{"formula": "CdZn3Se4", "sg": "Amm2", "case": "Se vacancy, site 2b at 0.5 0 0.86, in the growth that favours it most", "xc": "r2SCAN+rVV10 with HSE06 band edges", "formation energy with Fermi level at valence band top (charge +2) [eV]": -0.10, "formation energy with Fermi level at valence band top (charge +1) [eV]": 0.71, "formation energy with Fermi level at valence band top (charge 0) [eV]": 1.14, "formation energy with Fermi level at valence band top (charge -1) [eV]": 3.29, "formation energy with Fermi level at valence band top (charge -2) [eV]": 5.59}
{"formula": "titanium(IV) oxide-II", "case": "Li interstitial, optimal growth conditions for forming the defect", "xc": "r2SCAN with HSE06 band edges", "remark": "further charges may be stable", "formation energy with Fermi level at valence band top (charge +1) [eV]": -2.88}